Simulation summary

| crystal | symmetry | method | volume [Å³/atom] |
|---|---|---|---|
| hexagonal WRu<sub>3</sub> | P6<sub>3</sub>/mmc, no. 194 | r2SCAN | 14.0 |
| Na2Ga4O7 | P-31m | r2SCAN+rVV10 | 11.3 |
| tetragonal Fe<sub>4</sub>CoSi | P4/mmm, no. 123 | r2SCAN | 11.2 |
| FePd2 | P-3m1 | r2SCAN | 14.2 |